First-principles data

bare Cu(111) slab, (2,4-dimethylpentadienyl)(ethylcyclopentadienyl)ruthenium adsorbed on a full inhibitor layer of acetic acid (bound by AcOH → C2H3O2* + ½ H2; 6.7 per nm²), 1.48 nm² of surface per supercell by rev-vdW-DF2//r²SCAN+rVV10 (remark: not checked against measurements) → energy change on adsorption of the intact molecule (negative if bound) -0.38 eV
bare amorphous HfO2, bis(ethylcyclopentadienyl)ruthenium adsorbed on a full inhibitor layer of aniline (bound by aniline → C6H6N* + H*; 1.7 per nm²), 1.19 nm² cell by ωB97M-V//r²SCAN+rVV10 (remark: not checked against measurements; crowded by its periodic images; one patch of a glass that a learned potential made) → energy change on adsorption of the intact molecule (negative if bound) -1.18 eV